Calculations on the (10-10) face of InGa5P3As3 (P31m) (18.1 Å thick layer) with PW91 (remark: doubtful: it includes the strain energy of another functional's geometry) yield a surface energy of 0.50 J/m2.

With PBE+D4, we obtain for the (100) surface of CsAg3S2 (C2/m) (14.6 Å film) (remark: doubtful: it includes the strain energy of another functional's geometry) a surface energy of 0.64 J/m2.

With PBE, we obtain for the (100) face of LiFeP (P4/nmm) (9.1 Å thick layer) (remark: doubtful) a surface energy of 1.65 J/m2.

Calculations on the (11-20) face of ordered GaP0.5Sb0.5 (R-3m) (7.4 Å thick layer) with PET-OMat-S (machine-learned potential) yield a surface energy of 0.43 J/m2.

Calculations on the (110) surface of HfZr2N3 (I4/mmm) (4.5 Å film) with PBEsol yield a surface energy of 1.68 J/m2.

With revPBE, we obtain for the (100) face of beta-tin (8.9 Å thick layer) (remark: doubtful: it includes the strain energy of another functional's geometry) a surface energy of 0.33 J/m2. As measured, Sn (I41/amd) has a mean surface energy of 0.68 J/m² (polycrystal).

With vdW-DF2, we obtain for the (11-20) surface of InGa2Al2P5 (R3m) (5.9 Å film) (remark: doubtful: it includes the strain energy of another functional's geometry) a surface energy of 0.83 J/m2.

Calculations on the (101) face of PtCuAl4 (P4/mmm) (10.1 Å thick layer) with r²SCAN (remark: doubtful: it includes the strain energy of another functional's geometry) yield a surface energy of 1.35 J/m2.

With r²SCAN, we obtain for the (010) face of MgCdHgTe3 (Imm2) (9.2 Å thick layer) a surface energy of 0.26 J/m2.

Calculations on the (11-20) face of Cd4As2S (P3m1) (11.1 Å thick layer) with r²SCAN (remark: doubtful: it includes the strain energy of another functional's geometry) yield a surface energy of 0.25 J/m2.

Calculations on the (100) face of ordered PbS0.6Se0.4 (Imm2) (8.6 Å thick layer) with PBE yield a surface energy of 0.24 J/m2.

With PBE, we obtain for the (100) face of PtPdGeSi (Pmn21) (7.2 Å thick layer) a surface energy of 1.20 J/m2.

Calculations on the (010) face of silver copper sulfide (Cmcm) (6.7 Å thick layer) with r²SCAN yield a surface energy of 0.41 J/m2.

Calculations on the (11-20) surface of CdZnS2 (P3m1) (7.9 Å film) with PET-OMat-S (machine-learned potential) yield a surface energy of 0.28 J/m2.

With PBE, we obtain for the (010) face of Zr2VCoH6 (Amm2) (3.6 Å thick layer) a surface energy of 1.39 J/m2.

Calculations on the (010) surface of Sr2CN2Cl2 (C2/m) (4.2 Å film) with PET-OMat-S (machine-learned potential) yield a surface energy of 0.35 J/m2.

With MACE-MPA-0 (machine-learned potential), we obtain for the (11-20) surface of FePd (R-3m) (8.0 Å film) a surface energy of 1.68 J/m2.

With PBE+D4, we obtain for the (101) surface of Bi2O2Te (I4/mmm) (11.4 Å film) (remark: doubtful: it includes the strain energy of another functional's geometry) a surface energy of 0.74 J/m2.

Calculations on the (110) face of ordered Hf0.5Ti0.5N (P4/mmm) (6.5 Å thick layer) with PBE yield a surface energy of 1.40 J/m2.

With PBE, we obtain for the (100) face of α-potassium bifluoride (I4/mcm) (5.5 Å thick layer) (remark: doubtful: it includes the strain energy of another functional's geometry) a surface energy of 0.26 J/m2.

With PBE, we obtain for the (100) face of rutile-type zirconia (9.8 Å thick layer) a surface energy of 1.03 J/m2. In the lab, ZrO2 (monoclinic, P21/c) shows a mean surface energy of 2.9 J/m² (surface enthalpy, hydrated surface, averaged over facets, calorimetry on nanoparticles).

With PBEsol+D3(BJ), we obtain for the (100) face of ordered Hg0.5Zn0.5F2 (Cmmm) (3.5 Å thick layer) a surface energy of 0.75 J/m2.

Calculations on the (001) face of ordered Sc0.5Al0.5N (I41/amd) (8.4 Å thick layer) with RPBE (remark: doubtful: it includes the strain energy of another functional's geometry) yield a surface energy of 1.08 J/m2.

With RPBE, we obtain for the (001) face of scandium aluminate (C2/m) (12.8 Å thick layer) (remark: doubtful: it includes the strain energy of another functional's geometry) a surface energy of 0.89 J/m2.

With PET-OMAD-S (machine-learned potential), we obtain for the (001) surface of C49 HfSi2 (Cmcm) (9.1 Å film) a surface energy of 1.73 J/m2.

With PW91, we obtain for the (001) face of fcc cobalt (5.3 Å thick layer) (remark: doubtful: it includes the strain energy of another functional's geometry) a surface energy of 2.53 J/m2. In the lab, Co (Fm-3m) shows a mean surface energy of 2.282 J/m² (high temperature, near melting point).

Calculations on the (11-20) face of wurtzite gallium arsenide (P63mc) (8.1 Å thick layer) with PET-OMAD-S (machine-learned potential) yield a surface energy of 0.58 J/m2. Experiment gives GaAs (F-43m) a surface energy of 0.73 J/m² (single crystal, (110) face, indentation bend fracture).

With PET-OMat-S (machine-learned potential), we obtain for the (10-10) face of wurtzite gallium phosphide (13.3 Å thick layer) a surface energy of 0.65 J/m2. Measurements on GaP (F-43m) find a surface energy of 2.6 J/m² (single crystal, (100) face, indentation bend fracture).

Calculations on the (110) face of Ni3Sn4 (C2/m) (11.6 Å thick layer) with MACE-MPA-0 (machine-learned potential) yield a surface energy of 1.00 J/m2.

With PBE, we obtain for the (110) face of niobium phosphide (I41md) (5.8 Å thick layer) (remark: doubtful: it includes the strain energy of another functional's geometry) a surface energy of 2.20 J/m2.

Calculations on the (001) face of α-PbO2-type tin dioxide (7.9 Å thick layer) with PBEsol yield a surface energy of 1.57 J/m2.

With MACE-MPA-0 (machine-learned potential), we obtain for the (001) surface of LuAgSe2 (P212121) (20.1 Å film) a surface energy of 0.44 J/m2.